Ca1 O6 Sr1 Zr2 (No. 123) by PBE -> length of lattice vector a 4.157 angstrom, c-axis lattice parameter 8.312 angstrom, mass density 4.696 g/cm3, average distance from each atom to its closest neighbor 2.244 angstrom
Eu1 Nb2 O6 (No. 123), uniaxial strain ε = +1% along [001] by PBEsol -> length of lattice vector a 3.907 angstrom, c-axis lattice parameter 8.004 angstrom, mass density 5.895 g/cm3, average distance from each atom to its closest neighbor 2.044 angstrom, shortest center-to-vertex distance in the Nb coordination polyhedron 1.920 angstrom, largest Nb–ligand distance in the first coordination shell 2.082 angstrom
O6 Sn1 Sr2 Ti1 (No. 225) by PBEsol -> length of lattice vector a 7.952 angstrom, mass density 5.784 g/cm3, average distance from each atom to its closest neighbor 2.122 angstrom
K4SbTaO6 (P3) by PBE -> length of lattice vector a 6.127 angstrom, c-axis lattice parameter 6.589 angstrom, mass density 4.303 g/cm3, average distance from each atom to its closest neighbor 2.206 angstrom